Simulation summary

We ran MACE-MPA-0 (machine-learned potential) on a (001)-oriented TaW2 surface (#69) (20.4-Å-thick slab) and found that its E_surf is 3.38 J m-2.
When the (001) surface of monteponite (CdO) (9.4-Å-thick slab) is calculated with PBE (remark: doubtful: it includes the strain energy of another functional's geometry), the E_surf is 0.46 J m-2. Experimentally, CdO (Fm-3m) has a mean surface energy of 0.5 J/m² (rough surface enthalpy from heat of dissolution of powder, heat of solution calorimetry).
When a (001)-oriented HfZrO4 surface (#14) (10.7-Å-thick slab) is calculated with PBE (remark: doubtful: it includes the strain energy of another functional's geometry), the E_surf is 1.30 J m-2.
We ran PW91 on the (100) surface of Y2AlSi2 (Immm) (8.1 Å film) (remark: doubtful: it includes the strain energy of another functional's geometry) and found that its E_surf is 1.37 J m-2.
When a (0001)-oriented InCu3O2 surface (#166) (16.2-Å-thick slab) is calculated with SevenNet-l3i5 (machine-learned potential), the E_surf is 0.18 J m-2.
We ran r²SCAN on a (100)-oriented SrCu2Sb2 surface (#129) (9.2-Å-thick slab) (remark: doubtful: it includes the strain energy of another functional's geometry) and found that its E_surf is 0.67 J m-2.
We ran PBE+D4 on a (100)-oriented θ-Al2O3 surface (5.8-Å-thick slab) (remark: doubtful: it includes the strain energy of another functional's geometry) and found that its E_surf is 0.90 J m-2. Experimentally, Al2O3 (phase not stated) has a mean surface energy of 0.905 J/m² (polycrystal).
We ran PBEsol on the (100) surface of rutile (TiO2) (13.9-Å-thick slab) (remark: doubtful: it includes the strain energy of another functional's geometry) and found that its E_surf is 0.81 J m-2. Measurements on TiO2 (rutile, P42/mnm) find a mean surface energy of 2.2 J/m² (calorimetry).
We ran PET-OMat-S (machine-learned potential) on a (001)-oriented IrCo4 surface (#12) (10.7-Å-thick slab) and found that its E_surf is 2.70 J m-2.
When a (11-20)-oriented NiAs-type PtSn surface (8.2-Å-thick slab) is calculated with revPBE (remark: doubtful: it includes the strain energy of another functional's geometry), the E_surf is 0.97 J m-2.
When a (11-20)-oriented TiTaSi2 surface (#166) (7.2-Å-thick slab) is calculated with optB86b-vdW (remark: doubtful: it includes the strain energy of another functional's geometry), the E_surf is 2.10 J m-2.
When a (100)-oriented Pb5S2Se2Te surface (#107) (8.6-Å-thick slab) is calculated with LDA (remark: doubtful: it includes the strain energy of another functional's geometry), the E_surf is 0.39 J m-2.